PdRu$_3$Ti$_8$ (space group P4/mmm) by PBEsol -> density of states within about 0.4 eV of the Fermi level 0.909 states/eV per atom
InAu$_3$Sc$_4$ (space group R-3m), (11-20) face, d$_{slab}$ = 4.8 Å by r2SCAN -> density of states within about 0.2 eV of the Fermi level 0.991 states/eV per atom
CoPS (space group P2$_1$/c), (001) face, d$_{slab}$ = 13.3 Å by HISS -> calculated band gap 1.44 eV [experiment: bulk CoPS (pyrite-type derivative, tetragonal): band gap = 0.4 eV (298 K)]
Pt$_2$Ca$_3$Ge$_3$ (space group P2$_1$/m), neutral Va$_\text{Ca}$ (9-fold site), 32-atom supercell by mBEEF -> density of states within about 0.4 eV of the Fermi level 0.478 states/eV per atom
In$_2$Pd (space group I4/mcm), (100) face, d$_{slab}$ = 13.1 Å by r2SCAN+D3(BJ) -> density of states within about 0.2 eV of the Fermi level 0.404 states/eV per atom
GaNiPdMn (space group I-4m2), Si$_\text{Ga}$, 20% Si doping by r2SCAN -> density of states within about 0.4 eV of the Fermi level 0.386 states/eV per atom, spin polarisation near the Fermi level -5.79 %, net spin moment of the cell 22.56 μB, largest spin moment on one atom 3.942 μB
MoHfSi$_4$ (space group P4/mmm) by mBEEF (remark: doubtful: it includes the strain energy of another functional's geometry) -> energy of formation -0.30 eV per atom
ZrAu2 (space group I4/mmm), (100) surface, 3.5 Å film by r2SCAN+SOC -> work function 4.77 eV
HfAu2Al (space group P63/mmc) by r2SCAN -> volume 18.2 Å³ per atom
MnZrBa$_2$O$_6$ (space group Fm-3m) by LDA+U (remark: not the ground state; doubtful) -> mean electron mass 0.47 electron masses
Ti2Ag3Al3 (space group Pmmm) by PBEsol -> volume 16.0 Å³ per atom
Ta$_2$MgSe$_2$S$_2$ (space group Pnnm) by HSE06 -> calculated band gap 0.75 eV
AgCu2I4 (space group I-4), Te substituting for I, 1 in 20 by PBEsol -> density of states within about 0.4 eV of the Fermi level 0.680 states/eV per atom
LaRh2B2N (space group I4/mmm), Cl substituting for N, 1 in 5 by r2SCAN -> lattice constant a 3.910 Å, lattice constant c 10.34 Å, mean distance from the doped site to its 2 nearest neighbours 2.347 Å, change in volume per atom 4.755 %
Ru$_2$SrGeAs (space group I4mm), neutral Va$_\text{As}$, 25-atom supercell by PBEsol -> density of states within about 0.4 eV of the Fermi level 0.557 states/eV per atom
Pt$_2$Nb$_3$Ti$_4$ (space group P-3m1) by OFR2 (remark: doubtful: it includes the strain energy of another functional's geometry) -> energy of formation -0.51 eV per atom
ZnRu$_2$O$_6$ (space group P4$_2$/mnm), Mo$_\text{Ru}$, 1 of 8 replaced by PET-MAD-S 1.6 (machine-learned potential) -> substitution energy -3.95 eV
Ca5LaAg4Ga2 (space group P4/mmm), middle pair by HISS -> density of states within about 0.4 eV of the Fermi level 0.550 states/eV per atom
BaCaSn, (001) film, about 10 Å thick, with Sr for the outermost Ba by rVV10 -> electron affinity 2.73 eV
LaSc2Al3 (space group P4/mmm), (110) surface, 9.8 Å film by r2SCAN -> density of states within about 0.2 eV of the Fermi level 0.505 states/eV per atom
Ti$_4$BN$_2$ (space group Cmcm), As$_\text{N}$, 1 of 12 replaced by HSE06 -> substitution energy 5.15 eV
W2IrRh (space group I4/mmm), (100) surface, 3.9 Å film by PET-OMat-S (machine-learned potential) -> surface energy 2.96 J/m²
orthorhombic WP, Pb$_\text{W}$, 1 of 16 replaced by AM05 -> density of states within about 0.4 eV of the Fermi level 0.523 states/eV per atom
Fe$_6$Ta$_7$ (space group R-3m) by PBEsol -> energy of formation -0.22 eV per atom